When MoO$_2$Cl$_2$/hydroxylated MgO(111) with 13.1 bridging OH nm⁻² (coverage 1.09 per nm², intact) is calculated with r2SCAN+rVV10 (remark: not checked against measurements; a bond of the surface opens), the adsorption energy, defined as E(adsorbate/surface) − E(surface) − E(free adsorbate) is -1.26 eV. We ran RPBE on r2SCAN geometries on Os diffusion by exchange with a vacancy in RhAl [Pm-3m, #221] (on Rh's site, paired with a vacancy of Rh) (remark: not checked against measurements) and found that its binding energy of the solute–vacancy pair (positive values mean binding) is -0.06 eV.